First-principles data

TiMoSiC3 (space group P3m1, No. 156), neutral molybdenum antisite on the titanium site (site 1 of 2), 48-atom cell, from the pure elements
functional: r2SCAN+SOC
remark: doubtful: it includes the strain energy of another functional's geometry
formation energy E_f: 2.3 eV

InAl3PAs3 (space group P3m1, No. 156), neutral arsenic-site vacancy (site 4 of 6), 48-atom cell, from the pure elements
functional: HSE06
remark: doubtful: it includes the strain energy of another functional's geometry
formation energy E_f: 4.7 eV

Sn2F3Cl (space group P213, No. 198), neutral chlorine-site vacancy, 24-atom cell, from the pure elements
functional: PBEsol
formation energy E_f: 3.4 eV

Pt4SSe2Te5 (space group P3m1, No. 156), neutral platinum-site vacancy (site 2 of 4), 36-atom cell, from the pure elements
functional: HSE06
remark: doubtful: it includes the strain energy of another functional's geometry
formation energy E_f: 2.3 eV

chalcopyrite ZnGeSb2 (space group I-42d), neutral Sb vacancy, 32-atom cell, from the pure elements
functional: LDA
formation energy E_f: 1.8 eV

CuCd2GaTe4 (space group I-42m, No. 121), neutral cadmium-site vacancy, 32-atom cell, from the pure elements
functional: BEEF-vdW
remark: doubtful: it includes the strain energy of another functional's geometry
formation energy E_f: 1.3 eV

La3Pt4Ge4 (space group Immm, No. 71), neutral germanium-site vacancy (3-fold site), 33-atom cell, from the pure elements
functional: r²SCAN
formation energy E_f: 2.3 eV

Sc4NiIn3 (space group P4/mmm), neutral Sc vacancy (13-fold site), 32-atom cell, from the pure elements
functional: PBEsol
remark: doubtful
formation energy E_f: 2.0 eV

Mg3Rh3In (space group R-3m, No. 166), neutral native indium interstitial, 28-atom cell, from the pure elements
functional: SCAN+rVV10
remark: doubtful: it includes the strain energy of another functional's geometry
formation energy E_f: -1.1 eV

NaCl-type cerium monoxide, neutral cerium-site vacancy, 32-atom cell, Ce-rich
functional: r²SCAN
formation energy E_f: 2.5 eV

K2Pb2O3 (space group I213, No. 199), neutral native oxygen interstitial, 28-atom cell, from the pure elements
functional: r²SCAN
formation energy E_f: -0.2 eV

Bi3NbO7 (space group C2221), neutral Bi-on-Nb antisite, 44-atom cell, from the pure elements
functional: HSE06
remark: doubtful: it includes the strain energy of another functional's geometry
formation energy E_f: 7.4 eV